According to HSE06 on r2SCAN geometries, a Zn atom (neighbours O at 1.91, 1.97, 2.07 and 2.11 Å; nearest metal Ga at 2.85 Å; 5.99 Å from the defect) at an O vacancy (charge +1; the missing O was bonded to 2 Ga and 1 Zn; nearest metals Ga at 1.1 Å, Zn at 2.1 Å, Ga at 2.8 Å, Ga at 3.0 Å and Ga at 3.2 Å) in amorphous InGaZnO4 (remark: not checked against measurements; a learned potential made the glass; the isotropic part lacks core polarization; this form is never the stable one in HSE06) has an isotropic ⁶⁷Zn hyperfine coupling constant of -6.8 MHz, a principal ⁶⁷Zn HFCC (smallest in magnitude) of -1.7 MHz, a ⁶⁷Zn hyperfine principal value (intermediate in magnitude) of -8.8 MHz and a principal ⁶⁷Zn HFCC (largest in magnitude) of -9.8 MHz.

According to r²SCAN, a Zn atom (neighbours O at 1.87, 1.96, 1.99 and 2.01 Å; nearest metal Zn at 2.90 Å; 2.32 Å from the defect) at an O vacancy (charge +1; the missing O was bonded to 1 In, 1 Ga and 2 Zn; nearest metals In at 1.6 Å, Zn at 2.3 Å, Zn at 2.5 Å, Ga at 2.7 Å and Zn at 3.5 Å) in In-Ga-Zn oxide (amorphous, 1:1:2 metal atomic ratio) (remark: not checked against measurements; a learned potential made the glass; the isotropic part lacks core polarization; this form is never the stable one in HSE06) has an isotropic ⁶⁷Zn hyperfine coupling constant of -8.7 MHz, a principal ⁶⁷Zn HFCC (smallest in magnitude) of -7.6 MHz, a ⁶⁷Zn hyperfine principal value (intermediate in magnitude) of -8.4 MHz and a principal ⁶⁷Zn HFCC (largest in magnitude) of -10.2 MHz.

At the r²SCAN level, the metal with the most spin at an O vacancy (charge +1) in a-Ga-Zn-O (cation ratio Ga:Zn = 1:2) (remark: not checked against measurements; a learned potential made the glass; the isotropic part lacks core polarization; such forms are almost never the stable ones; some sites may ionize in a larger cell; some sites aren't minima in HSE06) shows an isotropic ⁶⁷Zn hyperfine coupling (mean over 8 sites where that is Zn) of 298 MHz, an isotropic ⁶⁷Zn hyperfine coupling (lowest of 8 sites where that is Zn) of 184 MHz, an isotropic ⁶⁷Zn hyperfine coupling (highest of 8 sites where that is Zn) of 544 MHz and a scatter (1σ) of the isotropic ⁶⁷Zn hyperfine coupling (over 8 sites where that is Zn) of 113 MHz.

According to LAK on r2SCAN geometries, a Zn atom (neighbours O at 1.88, 1.94 and 2.21 Å; nearest metal Zn at 2.80 Å; 1.83 Å from the defect) at an O vacancy (charge +1; the missing O was bonded to 1 Ga and 2 Zn; nearest metals Ga at 1.8 Å, Zn at 1.8 Å, Zn at 1.8 Å, Zn at 3.1 Å and Zn at 3.4 Å) in a-Ga-Zn-O (cation ratio Ga:Zn = 1:5) (remark: not checked against measurements; a learned potential made the glass; the isotropic part lacks core polarization; this form is never the stable one in HSE06) has an isotropic ⁶⁷Zn hyperfine coupling constant of 79.0 MHz, a principal ⁶⁷Zn HFCC (smallest in magnitude) of 71.0 MHz, a ⁶⁷Zn hyperfine principal value (intermediate in magnitude) of 73.0 MHz and a principal ⁶⁷Zn HFCC (largest in magnitude) of 94.0 MHz.

According to LAK on r2SCAN geometries, a Zn atom (neighbours O at 1.89, 2.07 and 2.10 Å; nearest metal Ga at 2.79 Å; 1.72 Å from the defect) at an O vacancy (charge +1; the missing O was bonded to 1 Ga and 2 Zn; nearest metals Zn at 1.7 Å, Ga at 1.7 Å, Zn at 2.3 Å, Zn at 2.6 Å and Ga at 3.3 Å) in amorphous In-Ga-Zn oxide (In:Ga:Zn = 1:3:6) (remark: not checked against measurements; a learned potential made the glass; the isotropic part lacks core polarization; this form is never the stable one in HSE06) has an isotropic ⁶⁷Zn hyperfine coupling constant of 193 MHz, a principal ⁶⁷Zn HFCC (smallest in magnitude) of 182 MHz, a ⁶⁷Zn hyperfine principal value (intermediate in magnitude) of 186 MHz and a principal ⁶⁷Zn HFCC (largest in magnitude) of 210 MHz.

At the LAK on r2SCAN geometries level, a Zn atom (neighbours O at 1.84, 1.91 and 1.99 Å; nearest metal Ga at 2.73 Å; 2.0 Å from the defect) at an O vacancy (charge +1; the missing O was bonded to 1 In, 1 Ga and 1 Zn; nearest metals In at 1.9 Å, Zn at 2.0 Å, Ga at 2.6 Å, Ga at 3.7 Å and Ga at 3.9 Å) in In-Ga-Zn oxide (amorphous, 1:2:1 metal atomic ratio) (remark: not checked against measurements; a learned potential made the glass; the isotropic part lacks core polarization; this form is never the stable one in HSE06) shows an isotropic ⁶⁷Zn hyperfine coupling constant of -29.7 MHz, a principal ⁶⁷Zn HFCC (smallest in magnitude) of -23.6 MHz, a ⁶⁷Zn hyperfine principal value (intermediate in magnitude) of -27.8 MHz and a principal ⁶⁷Zn HFCC (largest in magnitude) of -37.9 MHz.

At the LAK on r2SCAN geometries level, a Zn atom (neighbours O at 1.99, 2.03, 2.05, 2.12 and 2.21 Å; nearest metal Ga at 2.97 Å; 4.72 Å from the defect) at an O vacancy (charge +1; the missing O was bonded to 2 Ga and 1 Zn; nearest metals Ga at 1.7 Å, Ga at 2.9 Å, Zn at 3.0 Å, Ga at 3.0 Å and Ga at 3.7 Å) in a-Ga-Zn-O (cation ratio Ga:Zn = 1:1) (remark: not checked against measurements; a learned potential made the glass; the isotropic part lacks core polarization; this form is never the stable one in HSE06) shows an isotropic ⁶⁷Zn hyperfine coupling constant of 14.6 MHz, a principal ⁶⁷Zn HFCC (smallest in magnitude) of 14.1 MHz, a ⁶⁷Zn hyperfine principal value (intermediate in magnitude) of 14.4 MHz and a principal ⁶⁷Zn HFCC (largest in magnitude) of 15.4 MHz.

At the HSE06 on r2SCAN geometries level, a Zn atom (neighbours O at 1.88, 1.97, 2.03 and 2.17 Å; H at 1.83 Å; nearest metal Zn at 2.84 Å; 1.83 Å from the defect) at interstitial H (charge 0; as H on metal; nearest metals Zn at 1.8 Å, Zn at 2.1 Å, Ga at 2.4 Å, Zn at 2.4 Å and Zn at 2.9 Å) in In-Ga-Zn oxide (amorphous, 1:1:4 metal atomic ratio) (remark: a learned potential made the glass; the isotropic part lacks core polarization; this form is never the stable one in HSE06) shows an isotropic ⁶⁷Zn hyperfine coupling constant of -35.0 MHz, a principal ⁶⁷Zn HFCC (smallest in magnitude) of -21.6 MHz, a ⁶⁷Zn hyperfine principal value (intermediate in magnitude) of -36.5 MHz and a principal ⁶⁷Zn HFCC (largest in magnitude) of -46.9 MHz.

At the LAK on r2SCAN geometries level, a Zn atom (neighbours O at 1.86, 1.86 and 1.98 Å; nearest metal Zn at 3.01 Å; 2.18 Å from the defect) at an O vacancy (charge +1; the missing O was bonded to 2 In, 1 Ga and 1 Zn; nearest metals In at 1.9 Å, Zn at 2.2 Å, Ga at 2.3 Å, In at 2.8 Å and Zn at 3.7 Å) in In-Ga-Zn oxide (amorphous, 2:1:3 metal atomic ratio) (remark: not checked against measurements; a learned potential made the glass; the isotropic part lacks core polarization; this form is never the stable one in HSE06) shows an isotropic ⁶⁷Zn hyperfine coupling constant of -4.5 MHz, a principal ⁶⁷Zn HFCC (smallest in magnitude) of 4.2 MHz, a ⁶⁷Zn hyperfine principal value (intermediate in magnitude) of -7.1 MHz and a principal ⁶⁷Zn HFCC (largest in magnitude) of -10.5 MHz.

At the LAK on r2SCAN geometries level, a Zn atom (neighbours O at 1.95, 1.97 and 2.04 Å; nearest metal Zn at 2.82 Å; 1.81 Å from the defect) with the most spin in its sphere at an O vacancy (charge +1; the missing O was bonded to 2 In and 2 Zn; nearest metals Zn at 1.8 Å, Zn at 1.9 Å, In at 2.2 Å, In at 2.6 Å and Ga at 3.3 Å) in In-Ga-Zn oxide (amorphous, 2:1:2 metal atomic ratio) (remark: not checked against measurements; a learned potential made the glass; it may ionize in a larger cell; the isotropic part lacks core polarization; this form is never the stable one in HSE06) shows an isotropic ⁶⁷Zn hyperfine coupling constant of 223 MHz, a principal ⁶⁷Zn HFCC (smallest in magnitude) of 212 MHz, a ⁶⁷Zn hyperfine principal value (intermediate in magnitude) of 215 MHz and a principal ⁶⁷Zn HFCC (largest in magnitude) of 241 MHz.